Computed values

[DFT (r2SCAN)] SrPtCuAl5 (Imm2): avg. Bader charge (Sr) = 1.36 e, avg. Bader charge (Pt) = -4.25 e, avg. Bader charge (Cu) = -2.78 e, avg. Bader charge (Al) = 1.14 e
[DFT (r2SCAN)] FeMo2Se4 (P-1): avg. Bader charge (Fe) = 0.42 e, avg. Bader charge (Mo) = 0.97 e, avg. Bader charge (Se) = -0.59 e
[DFT (r2SCAN)] monoclinic La2Mg3Pd2Al (#8): avg. Bader charge (La) = 1.21 e, avg. Bader charge (Mg) = 1.07 e, avg. Bader charge (Pd) = -2.84 e, avg. Bader charge (Al) = 0.04 e
[DFT (r2SCAN)] monoclinic CaMg2F6 (#12): avg. Bader charge (Ca) = 1.71 e, avg. Bader charge (Mg) = 1.79 e, avg. Bader charge (F) = -0.88 e
[DFT (r2SCAN)] VAuGa (P4/nmm): avg. Bader charge (V) = 0.47 e, avg. Bader charge (Au) = -0.56 e, avg. Bader charge (Ga) = 0.09 e
[r²SCAN+rVV10] triclinic C11H7AuIN (#2): avg. Bader charge (N) = -1.56 e, avg. Bader charge (H) = 0.07 e, avg. Bader charge (Au) = 0.19 e, avg. Bader charge (C) = 0.11 e, avg. Bader charge (I) = -0.32 e
[r²SCAN+U] orthorhombic Mn2InO5 (#63): avg. Bader charge (Mn) = 1.92 e, avg. Bader charge (In) = 2.00 e, avg. Bader charge (O) = -1.17 e
[DFT (r2SCAN)] tetragonal CaNi9Sn2 (#127): avg. Bader charge (Ca) = 1.37 e, avg. Bader charge (Ni) = -0.23 e, avg. Bader charge (Sn) = 0.35 e
[DFT (r2SCAN)] orthorhombic Rh2Ga (#62): avg. Bader charge (Rh) = -0.33 e, avg. Bader charge (Ga) = 0.67 e
[DFT (r2SCAN)] HfTiFeIr (F-43m): avg. Bader charge (Hf) = 1.56 e, avg. Bader charge (Ti) = 1.43 e, avg. Bader charge (Fe) = -0.63 e, avg. Bader charge (Ir) = -2.36 e
[r²SCAN+rVV10] triclinic C24H24O18Yb2 (#2): avg. Bader charge (Yb) = 2.30 e, avg. Bader charge (H) = 0.36 e, avg. Bader charge (C) = 0.41 e, avg. Bader charge (O) = -1.28 e
[DFT (r2SCAN)] tetragonal La2Pd3CuP4 (#115): avg. Bader charge (La) = 1.65 e, avg. Bader charge (Pd) = -0.36 e, avg. Bader charge (Cu) = 0.18 e, avg. Bader charge (P) = -0.60 e
[DFT (r2SCAN)] hexagonal HfTiSn (#194): avg. Bader charge (Hf) = 0.65 e, avg. Bader charge (Ti) = 0.84 e, avg. Bader charge (Sn) = -1.50 e
[r²SCAN+rVV10] triclinic C14H11NO2S (#2): avg. Bader charge (C) = 0.00 e, avg. Bader charge (H) = 0.08 e, avg. Bader charge (O) = -1.37 e, avg. Bader charge (N) = -1.13 e, avg. Bader charge (S) = 3.04 e
[r²SCAN+rVV10] rhombohedral K4Y3SbSe8 (#166): avg. Bader charge (K) = 0.79 e, avg. Bader charge (Y) = 1.97 e, avg. Bader charge (Sb) = 1.10 e, avg. Bader charge (Se) = -1.28 e
[r²SCAN+rVV10] monoclinic Rb2KTlBr4 (#10): avg. Bader charge (Rb) = 0.83 e, avg. Bader charge (K) = 0.84 e, avg. Bader charge (Tl) = 0.67 e, avg. Bader charge (Br) = -0.79 e
[r²SCAN+rVV10] orthorhombic Tl5Nb2S4Cl9 (#71): avg. Bader charge (Tl) = 0.76 e, avg. Bader charge (Nb) = 1.89 e, avg. Bader charge (S) = -0.38 e, avg. Bader charge (Cl) = -0.67 e
[DFT (r2SCAN)] monoclinic Sc4MgZr (#12): avg. Bader charge (Sc) = 0.68 e, avg. Bader charge (Mg) = 0.23 e, avg. Bader charge (Zr) = -2.95 e
[r²SCAN+rVV10] tetragonal Cs2Lu2Sb2S (#139): avg. Bader charge (Cs) = 0.71 e, avg. Bader charge (Lu) = 1.72 e, avg. Bader charge (Sb) = -1.69 e, avg. Bader charge (S) = -1.48 e
[DFT (r2SCAN)] K5MnH8 (Cmmm): avg. Bader charge (K) = 0.80 e, avg. Bader charge (Mn) = 0.97 e, avg. Bader charge (H) = -0.62 e
[r²SCAN+rVV10] triclinic C12H12N6O4 (#2): avg. Bader charge (C) = 0.39 e, avg. Bader charge (H) = 0.09 e, avg. Bader charge (O) = -1.19 e, avg. Bader charge (N) = -0.16 e
[DFT (r2SCAN)] rhombohedral Tb2Fe17N3 (#166): avg. Bader charge (Tb) = 1.68 e, avg. Bader charge (Fe) = 0.07 e, avg. Bader charge (N) = -1.51 e
[r²SCAN+U] triclinic Cs2Cu3CoF10 (#2): avg. Bader charge (Cs) = 0.93 e, avg. Bader charge (Cu) = 1.40 e, avg. Bader charge (Co) = 1.56 e, avg. Bader charge (F) = -0.76 e
[DFT (r2SCAN)] monoclinic BaCa2F7 (#12): avg. Bader charge (Ba) = 1.73 e, avg. Bader charge (Ca) = 1.70 e, avg. Bader charge (F) = -0.73 e